Compound & Space group & Case & Functional & Result \\
\hline
Sr$_{2}$ScAgO$_{6}$ & Fm$\bar{3}$m, #225 & - & MACE-MPA-0 (machine-learned potential) & arithmetic mean of the Voigt and Reuss shear moduli 53.42 GPa; E$_{VRH}$ 139.1 GPa; elastic stiffness c11 221.7 GPa; elastic stiffness c12 65.01 GPa; elastic stiffness c44 41.16 GPa; VRH Poisson's ratio 0.302 \\
IrTl$_{2}$AsO$_{8}$ & Cmmm, #65 & - & DFT (r2SCAN) & mass density 8.993 g cm⁻³; average nearest-neighbor distance 1.924 Å; unit cell dimension a 6.748 Å; b 7.058 Å; c 6.233 Å; average of the 6 shortest interatomic distances from the As site 1.871 Å \\
Sc2CoNiO6 & P21/c & - & hybrid DFT (HSE06) & net magnetic moment μ 0.10 μ_B/atom \\
thallium(I) nitrite & P3$_{1}$21, #152 & +2.4% biaxial strain in the (0001) plane & DFT (PBEsol) & average volume per atom 16.3 A^3/atom \\